Computed values

formula & symmetry & case & functional & remark & result \\
\hline
clean Ru(0001) surface & - & surface Ru atom (bonded to 9 Ru, and to O of the adsorbate; 0.1 Å above the adsorbate-free surface's top heavy atom; one of 3 alike) beside intact adsorbed Ti(OiPr)4, θ = 0.63 nm⁻² & r2SCAN on r2SCAN+rVV10 geometries & - & ground-state QTAIM charge of Ru 0.06 e; Q_Bader of Ru (final state, incl. core-hole charge) -0.21 e \\
wurtzite aluminum nitride & - & antimony replacing nitrogen, total magnetic moment 0 μB for q = +6 and 1 μB for q = +5 & HSE & one charge is never the lowest (negative U); an unsure charge correction; such values missed their lab check & lattice relaxation energy in charge state +6, starting from the relaxed structure of charge state +5 1.05 eV; Huang–Rhys factor in charge state +6, starting from the geometry of charge state +5 30; effective phonon frequency ħΩ for charge state +6 in the +6/+5 configuration coordinate diagram 31 meV; lattice relaxation energy in charge state +5, starting from the relaxed structure of charge state +6 1.11 eV; Huang–Rhys factor in charge state +5, starting from the geometry of charge state +6 32; effective phonon frequency ħΩ for charge state +5 in the +6/+5 configuration coordinate diagram 30 meV \\
free monolayer of h-BN & - & recoil ejection of N from the surface, kick 25° from the outward normal at a random open azimuth to the N atom, which has 3 N-B bonds to the surface and is outermost, 4.06 nm² cell at 0 K, one trajectory after a recoil of 20.71 eV & r2SCAN molecular dynamics & - & maximum restoring force on the N atom 8.30 eV/Å; N height change z − z0 at the peak restoring force 1.33 angstrom; polar ejection angle θ as the N clears the surface 33 degrees; lateral KE of the ejected N as it comes clear 0.64 eV; E_kin of the slab at the instant the ejected N clears the surface 3.77 eV; maximum slab-atom displacement d_max as the N clears the surface 0.82 angstrom \\
reaction Rh(C2H4)2(Cp)* → Rh(C2H4)2* + (Cp)* on Rh(100) & - & - & harmonic transition-state theory on RPBE//rev-vdW-DF2 & the barrier may be too low, as DFT didn't follow the whole path & log10 of the site-normalized backward rate constant in s⁻¹ at unit coverages, 300 °C -1.2; log10 of the reaction probability per gas-surface collision at 300 °C 0.0 \\
silicon–oxygen bond rupture by HF2⁻ together with NH4⁺ in water for the Si(OSiH3)(CH3)2–OSiH3 cluster representing a low-k organosilicate & - & 1 M pre-complexed etchant, +3 explicit H2O, associative route & B3LYP-D4/C-PCM & this method missed its lab check & Gibbs energy change at 25 °C on going from the structure at the foot of the ωB97M-V barrier to the one at its top 84.3 kJ mol⁻¹ \\
a-In–Ga–Zn–O with cation ratio In:Ga:Zn = 2:3:1 & - & In atom (bonded to 5 O; 3.94 Å from the defect) at interstitial H (charge +1; as a hydroxyl; nearest metals Ga at 2.6 Å, Ga at 2.6 Å, In at 2.7 Å, Zn at 2.8 Å and Ga at 2.8 Å) & r²SCAN & such values missed their lab check, which had only other elements; a learned potential made the glass; includes a lasting rearrangement of the glass & quadrupole coupling constant C_Q of ¹¹⁵In -312 MHz; electric field gradient asymmetry parameter 0.55 \\
the third transition state in the aqueous cleavage of the Si-Si bond of Si(OH)3-SiH2SiH3 (a cluster model of silicon) by F⁻ & - & 3 further explicit waters, etchant at 1 mol/L, associative path; at this point: H transfer & B3LYP-D4/C-PCM & - & interatomic distance r(Si-Si) for the bond to the departing group 4.089 angstrom; magnitude of the unstable-mode frequency 957 1/cm \\
a-MgSiO3 & - & reaction Si-O + HBr → Si-Br + H-O of one molecule with one Si-O bond, at one 1.64 Å bond between the attacked Si (bonded to 4 O) and the leaving O (bonded to 1 Si and 2 Mg, at 116° and 134° to the bond), selected for its low transition state & rev-vdW-DF2 on r2SCAN+rVV10 geometries & barely checked against measurements; a learned potential made the glass; other bonds change too; probably about 0.2 eV too low, to judge by coupled cluster on molecules; the search is unsure in glasses with a metal; the highest of 2 saddles; includes the molecule's move from another atom, where it may react more easily; next to no barrier is left with zero-point energy; a higher saddle may lie on the way & Ea (from the molecule's lowest state next to the bond) 0.04 eV \\
monoclinic zirconia & P2_1/c & titanium-oxygen pair (Ti(Zr)–O(i)), charge 0, atom: O with 1 O at 1.48 Å and 3 Zr at 2.12 to 2.71 Å, part of the defect & r2SCAN ΔSCF & such values missed their lab check & O 1s core-level binding energy shift relative to the average over O sites in the perfect crystal 1.99 eV; initial-state term of ΔEB(O 1s) (reference: mean over O sites in the perfect lattice) 1.88 eV; final-state term of the O 1s CLS (referenced to the mean of all O sites in the defect-free bulk) 0.11 eV \\
defect complex of an oxygen vacancy and an added fluorine atom near the a-HfO2/a-Al2O3 heterointerface & - & at a depth of 0.1 Å in amorphous Al2O3 from interface 1 & HSE & one site in one model & d_min of the F atom (bond to Al, q = +1) 1.823 angstrom; atomic charge of F in the intrinsic atomic orbital basis, charge state +1 -0.48 e \\
cubic boron arsenide & F-43m & interstitial gold & DD-RSH-CAM & a lower state may be missing; a charge may not be stable; unreliable, as a larger cell changes the relaxation energy greatly; this method missed its lab check on levels & Franck–Condon relaxation energy on hole trapping by the 0 charge state 0.36 eV; mean phonon energy of the q → q + 1 hole-capture transition with q = 0 22 meV \\
bare RuAl(110) & - & ordered monolayer of the phosphonic acid C11H23O3P (R-PO(OH)2 → RPO3H* + ½ H2, R = undec-10-enyl), 3.19 molecules per nm², 2 per cell & rev-vdW-DF2 & r2SCAN+rVV10's magnetism here may be an artefact & tail gauche bond count 0 per cell; ⟨N_bonds⟩ (molecule–surface) 2 per molecule; average O(molecule)–Al(surface) bond distance 1.88 angstrom; average O(molecule)–Ru(surface) bond distance 2.23 angstrom \\
α-cristobalite SiO2(101) terminated by 4.9 non-geminal single silanol groups per nm² & - & reaction O-Sb(OEt)2* + Te(SiMe3)2 → O-Sb(OEt)(Te(SiMe3))* + SiMe3(OEt) (ligand swap with a co-reactant; following O-H* + Sb(OEt)3 → O-Sb(OEt)2* + EtOH; the grafted Sb is bonded to one O of the surface), 1.63 nm² supercell & r2SCAN+rVV10 & - & d(Sb–Te) at the TS (bond formed) 3.15 angstrom; d(Si–O) at the TS (bond formed) 2.00 angstrom; transition-state interatomic distance of the Te–Si bond broken in the reaction 2.85 angstrom; transition-state interatomic distance of the Sb–O bond broken in the reaction 2.08 angstrom; lower bound on the imaginary mode frequency at the first-order saddle point 86 1/cm \\
reaction CuI* → Cu* + I* on Al-terminated θ-CuAl2(001) precovered with 6.8 I per nm² & - & supercell area of 1.46 nm² & r2SCAN+rVV10//rev-vdW-DF2 & the same calculation in rev-vdW-DF2 missed its lab check on clean surfaces' barriers; the saddle has no imaginary mode on a rigid slab; the surface itself rearranges; the saddle is mainly another motion than the bond's breaking; a reactant or product has no intact minimum & apparent activation barrier, referenced to the gas-phase reactant -2.26 eV; transition-state destabilisation relative to the clean surface, both energies referenced to the gas (positive = less stable) 1.13 eV \\
bare a-Al2O3 & - & etch step NF3(g) → 2 F (each on 1 Al) + NF (on 2 Al and 2 O), with the surface's Al-O formed, and Al-O parted (NF3 breaking its N-F bond), cell area 1.11 nm² & transition-state theory on RPBE//r2SCAN+rVV10 & not checked against measurements; one patch of a glass that a learned potential made & log10 of the rate of passage through the TS in s⁻¹ per free site from the gas-phase reactant at 1 Torr and 25 °C 0.1; log10 of the rate of passage through the TS in s⁻¹ per free site from the gas-phase reactant at 1 Torr and 250 °C 0.7; log10 of the rate of passage through the TS in s⁻¹ per free site from the gas-phase reactant at 1 Torr and 600 °C 1.2 \\
thermal ALD of CuAl on Al/Cu-terminated η2-CuAl(001) (axes b < c < a) from Cu(dmap)2, then Al(CH3)3 & - & doses: 10 Pa for 2 s then 100 Pa for 10 s, with 5 s purges, dmap: 1-dimethylamino-2-propoxide & a mean-field microkinetic model on r2SCAN+rVV10//rev-vdW-DF2 (worse than guessing on published processes) & this model missed its lab check; growth from the precursor alone may be false; the precursor already loosens a ligand as it lands; the model has no sink for the precursor's carbon, so any that stays limits growth; saturation is unsure, as dense layers rebuild the surface; unlimited, CVD-like growth from an endless supply of gas, with solid C favoured; the co-reactant alone keeps depositing its own metal & net number of Al atoms deposited per unit area per cycle at 400 °C 300 atoms/nm²; net number of Cu atoms deposited per unit area per cycle at 400 °C 280 atoms/nm² \\
wurtzite BeO & P63mc & Zn on Be's site next to a vacancy of Be, in the lowest form on its migration path & HSE & a rival form or path lies close; not checked against measurements & relaxation volume in charge state -2 with the Fermi level at the valence band maximum 14.1 Å^3; relaxation volume for q = -2, EF at the CBM -1.9 Å^3 \\
HfZrO4 & Pc & Ga on Hf's site next to a vacancy of O, polar orthorhombic phase, Hf and Zr in alternate (001) planes, charge 0, spin 1/2, on the O site with 2 Hf and 1 Zr at a mean 2.11 Å, about C1 symmetry, nucleus: Hf with 6 O at 2.00 to 2.23 Å, 3.97 Å from the atom with the most spin & r2SCAN on HSE06 geometries & this charge is never the stable one & local spin population from Voronoi analysis 0.049 electrons \\
interstitial O near the interface of amorphous HfO2 on monolayer MoS2 & - & 0.1 Å into the monolayer MoS2 from interface 1, bonded to 1 S at charge 0, bonded to 1 H + 1 Hf at charge -2, Fermi level at the VBM of monolayer MoS2, against O2 molecules & r2SCAN+rVV10 & one site in one model; the defect moves or rebonds away from this site; not checked against measurements & formation energy of the defect with charge q = -2 1.48 eV \\
fluorine-passivated Si(100)-2×1 surface with one fluorine atom on each dimer atom & - & etch step (*Si)2(*SiF)SiF + NF3(g) → (*Si)(*SiF)SiF2 + *Si(NF2) (NF3 breaking the Si-Si back bond), cell area 1.18 nm² & HSE06-D3(BJ)//r2SCAN+rVV10 & not checked against measurements & initial-state adsorption energy Ead (negative for binding) -0.12 eV; reaction energy from separated reactants to product at the most favorable site found -2.01 eV \\
copper & Fm-3m & vacancy-assisted beryllium migration, replacing copper, with a copper-site vacancy as its partner & RPBE on r2SCAN geometries & the same calculation in r2SCAN missed its lab check on differences between solutes & intrinsic diffusion activation energy (equilibrium vacancies) 1.50 eV; activation energy of diffusion at a fixed vacancy concentration 0.54 eV \\
the aqueous cleavage of the Zr-O bond of Zr(OH)3-OZr(OH)3 (a cluster model of ZrO2) by H3PO4 & - & 1 further explicit water, etchant at 1 mol/L, a path on which the metal first binds the new group & ωB97M-V/C-PCM//B3LYP-D4 & this method missed its lab check; in ωB97M-V/SMD it lies below a neighboring minimum, so is no barrier from that side; includes the metal's uptake of water; the metal may hold too few waters; forms with a further bridge, which can be much lower, were left out & free energy of the Zr–O bond-forming transition state TS1 relative to the isolated reactants at 25 °C -52.8 kJ mol⁻¹ \\
monoclinic hafnium oxide & P2_1/c & magnesium-tantalum pair (Mg(Hf)–Ta(Hf)), charge -2, spin 1/2, about C1 symmetry, nucleus: Mg with 6 O at 2.04 to 2.26 Å, part of the defect, 3.15 Å from the atom with the most spin & HSE & the isotropic part lacks core polarization & A_iso(²⁵Mg) -1.22 MHz; anisotropic ²⁵Mg hyperfine coupling constant b (A∥ = a + 2b) -0.14 MHz \\
MgZn3Se4 & P-43m & antimony replacing selenium, atomically ordered alloy & HSE & - & dNN(Sb–Se) at q = +4 2.62 angstrom; off-centre displacement of the Sb atom at charge +4 1.58 angstrom; dNN(Sb–Se) at q = +3 2.68 angstrom; off-centre displacement of the Sb atom at charge +3 1.16 angstrom; dNN(Sb–Zn) at q = +1 2.60 angstrom; off-centre displacement of the Sb atom at charge +1 0.66 angstrom \\